Simulation summary

| Formula | Symmetry | Case | Method | Remark | Result |
|---|---|---|---|---|---|
| Cu4Mg2Ca | - | film with its surfaces parallel to the (100) planes, thickness t ≈ 8 Å (ordered-cell indices), Ni substitution at the outermost Cu sites | GGA-PBEsol | - | calculated Eg 0.00 eV |
| monoclinic LuLaSr2F10 | C2, monoclinic | - | AM05 | doubtful: it includes the strain energy of another functional's geometry | formation enthalpy -4.05 eV per atom |